Simulation summary

Q: What does PBE give for CdCu2 [P6_3/mmc]?
A: The density of states N(E) averaged over approximately EF ± 0.4 eV is 0.352 states/eV per atom.